crystal; space group; system; theory; remark; γ_surf [J/m2]
Zn₂CdO₃(010); Cc, #9; 15.1 Å film; HSE06; -; 0.91
ScZr3In3; P63/m; (0001) surface, 9.8 Å film; PET-MAD-S 1.6 (machine-learned potential); -; 1.21
Hg₂CdS₃(010); Cc, #9; 6.2 Å film; PBEsol+D3(BJ); doubtful: it includes the strain energy of another functional's geometry; 0.64
Cr₂Ti₂CN₃(11-20); R-3m, #166; 4.4 Å film; r²SCAN; doubtful: it includes the strain energy of another functional's geometry; 2.98
Co₃Si(001); Cmcm, #63; 7.3 Å film; PBEsol; -; 2.88
SnInY₄C₂(11-20); P-6m2, #187; 8.9 Å film; PET-OMAD-S (machine-learned potential); -; 1.08
Cd2ZnSSe2; Cmc21; (110) surface, 12.4 Å film; HISS; doubtful: it includes the strain energy of another functional's geometry; 0.80
Sn₃Au₃K(100); Pmmn, #59; 4.7 Å film; r²SCAN; -; 0.41
Ag2GaBS4; I-4; (100) surface, 8.2 Å film; HSE06; -; 0.59
Sn₄SbAs₂(101); I-42m, #121; 15.7 Å film; HSE06; doubtful: it includes the strain energy of another functional's geometry; 0.43
Cd3ZnS3Se; Cm; (010) surface, 10.2 Å film; r²SCAN; -; 0.36
InPd₂Sr(11-20); P6₃/mmc, #194; 9.2 Å film; PBEsol; -; 0.98
Pt₃YAs(100); I4mm, #107; 10.0 Å film; r2SCAN+SOC; -; 1.48
Sc3RuGa2Al3; P-62m; (10-10) surface, 5.7 Å film; MACE-MPA-0 (machine-learned potential); -; 1.35
IrCa₆Sr₂(111); Fm-3m, #225; 6.5 Å film; PBEsol; -; 0.40
Pt₅Co₃Fe₂(110); P4/mmm, #123; 5.7 Å film; EAM (force field); -; 2.60
chromium diphosphide(100); C2/m, #12; 7.1 Å film; PET-MAD-S 1.6 (machine-learned potential); -; 1.56
AlGaAsSb(110); Pmc2₁, #26; 14.4 Å film; WC; doubtful: it includes the strain energy of another functional's geometry; 0.55
SnPtRuSc(100); I-4m2, #119; 8.6 Å film; vdW-DF3-opt1; doubtful: it includes the strain energy of another functional's geometry; 1.79
Mo₂W₂Nb₃(10-11); R-3m, #166; 11.5 Å film; HSE06; doubtful: it includes the strain energy of another functional's geometry; 3.52
AlAuS₂(001); C2/c, #15; 14.6 Å film; rev-vdW-DF2; doubtful: it includes the strain energy of another functional's geometry; 0.52
Cu₂Pt(10-10); P-3m1, #164; 9.2 Å film; r2SCAN+D3(BJ)-ATM+SOC; -; 2.12
Zn₄Cu₂Y₃(001); C2/m, #12; 7.6 Å film; PET-MAD-S 1.6 (machine-learned potential); -; 1.11
ScBiSe; P4/nmm; (110) surface, 5.4 Å film; r2SCAN+SOC; doubtful: it includes the strain energy of another functional's geometry; 0.40